W3Te5Se, 2D sheet; Stillinger-Weber (force field) (remark: doubtful: the cell and its end members may not have kept one structure); enthalpy of mixing from the two-dimensional end members WTe2 and WSe2 of the same structure type 12.52 meV atom⁻¹
W3Te2Se4, 2D sheet; Stillinger-Weber (force field) (remark: doubtful: the cell and its end members may not have kept one structure); enthalpy of mixing from the two-dimensional end members WTe2 and WSe2 of the same structure type 21.02 meV atom⁻¹